First-principles data

Be3Cd2S4Se2Zn [P1, #1] by PBEsol -> computed band gap 2.35 eV